Calculated properties

compound  space group  case  theory  result
(10-11) Bi3GeSe6 surface  R3, No. 146  -  r²SCAN+rVV10  surface energy 0.29 J/m2
Zn3BeS4  R3m, No. 160  -  Boltzmann equation in r²SCAN  share of the lattice thermal conductivity that is tunnelling between modes at 300 K by the Boltzmann equation in r2SCAN 1.81 %; ratio of the best direction's lattice thermal conductivity to the worst's at 300 K by the Boltzmann equation in r2SCAN 1.14; lattice thermal conductivity in its worst direction at 300 K by the Boltzmann equation in r2SCAN 16.86 W/(m K); mean width of the phonons, as a share of their frequency, at 300 K by the Boltzmann equation in r2SCAN 1.16 %; mean lattice thermal conductivity in r2SCAN at 300 K 18.48 W/(m K)
NaSrAs  P-62m, No. 189  -  AMSET without the carriers' screening of phonons (r²SCAN's bands fitted to HSE06's, with spin-orbit coupling)  mobility of holes at 900 K by AMSET 3 cm²/(V s); peak power factor with holes at 900 K by AMSET 4.7 μW/(cm K²); Seebeck coefficient with 10¹⁹ holes per cm³ at 900 K by AMSET 458 μV/K; peak figure of merit with holes at 900 K for an assumed lattice 0.29; mobility of holes at 900 K by AMSET along the second-best axis 1 cm²/(V s); rate at which polar phonons scatter holes in the pure crystal at 900 K 518.2 per ps
lithium metagermanate (Li2GeO3)  C2/c, No. 15  temperature: 300  DFT-r2SCAN  lattice thermal conductivity in its best direction at 300 K by the Boltzmann equation in r2SCAN 7.69 W/(m K); mean lattice thermal conductivity with one isotope of each element at 300 K by the Boltzmann equation in r2SCAN 6.48 W/(m K); share of the heat-carrying phonons' scattering that is by four-phonon collisions at 300 K by the Boltzmann equation in r2SCAN 15.6 %; free path beyond which half of the heat is carried at 300 K by the Boltzmann equation in r2SCAN 22.9 nm; lattice thermal conductivity along a at 300 K by the Boltzmann equation in r2SCAN 7.01 W/(m K); lattice thermal conductivity along b at 300 K by the Boltzmann equation in r2SCAN 7.69 W/(m K)